First-principles data

r2SCAN gives triclinic SnGeSi2O8 in #1 (ε_[001] = +0.75%, uniaxial) an electron band mass of 0.70 mₑ.